DFT results

RPBE//rev-vdW-DF2 predicts that Mo(CH2CHCCH2) adsorbed on Mo(110) (remark: the same calculation in rev-vdW-DF2 missed its lab check; a bond is so stretched that an adsorbate may be little more than its pieces; some starts fell apart, so it may be short-lived) has a formation energy (against Mo(s), CH4(g) and H2(g)) of 5.05 eV.

rev-vdW-DF2 predicts that Ru(dmbd)(CO) adsorbed on Ru(0001) (dmbd: 2,3-dimethylbutadiene) (remark: this method missed its lab check) has a formation energy (against Ru(s), CH4(g), H2O(g) and H2(g)) of 5.51 eV.